DFT results

1. MgCu2SiSTe3 (Cm, No. 8): MACE-MPA-0 (machine-learned potential) formation energy -0.38 eV per atom
2. NbPdZn2 (P4/mmm, No. 123): OFR2 (remark: doubtful: it relaxed to a cell whose proportions differ from the given one's by over 8%) formation energy -0.28 eV per atom
3. Cr2Ni5Pt (I4/mmm, No. 139): MACE-MPA-0 (machine-learned potential) formation energy -0.06 eV per atom
4. Ca2RuH6 (Fm-3m, No. 225): PET-MAD-S 1.6+D3(BJ) (machine-learned potential) formation energy -0.71 eV per atom
5. SnSiSSe3 (P3m1): optB88-vdW formation energy -0.29 eV per atom
6. Co3In2Ge (Cmmm, No. 65): vdW-DF2 formation energy 0.26 eV per atom
7. ordered Mg0.6Hg0.4O (I4/mmm, No. 139): HSE (remark: doubtful: it includes the strain energy of another functional's geometry) formation energy -1.61 eV per atom
8. ordered AuGa0.5Al0.5O2 (P-6m2, No. 187): r2SCAN+D4 formation energy -1.74 eV per atom
9. Ti2Pd3Ag (P4mm): GGA-PBEsol formation energy -0.52 eV per atom
10. Cs2PdSe2 (Immm, No. 71): SCAN formation energy -1.05 eV per atom
11. Hg3Te2I2 (I213): rSCAN formation energy -0.37 eV per atom
12. Mg2Y3Lu (P4/mmm, No. 123): optB86b-vdW (remark: doubtful: it includes the strain energy of another functional's geometry) formation energy -0.04 eV per atom
13. Sn2As2STe4 (P-3m1, No. 164): rVV10 formation energy -0.18 eV per atom
14. 2H delafossite GaCuO2: MS0 formation energy -1.43 eV per atom
15. Sr2EuCaMg2 (I4/mmm, No. 139): MACE-MPA-0 (machine-learned potential) (remark: not the ground state) formation energy -0.03 eV per atom
16. Mo2ZnC (P-6m2, No. 187): HSE formation energy 0.08 eV per atom
17. CuCdZn5Se7 (R3m): LDA (remark: doubtful: it includes the strain energy of another functional's geometry) formation energy -0.53 eV per atom
18. TiPdTe4 (P-3m1, No. 164): PET-OMat-S (machine-learned potential) formation energy -0.49 eV per atom
19. Co2RuAl3 (P4/mmm, No. 123): RPA@PBEsol (remark: doubtful: it includes the strain energy of another functional's geometry) formation energy -0.55 eV per atom
20. Zr4PdAu (P4/mmm): BEEF-vdW formation energy -0.44 eV per atom
21. BaPb2MgO (P4/mmm, No. 123): WC formation energy -0.80 eV per atom
22. Ti3Ga (Pm-3n): GGA-PBEsol formation energy -0.35 eV per atom
23. NbNi2Cu (P4/mmm): RPA@r2SCAN formation energy 0.05 eV per atom
24. LuAlTa2O8 (Cmmm, No. 65): GGA-PBEsol formation energy -3.09 eV per atom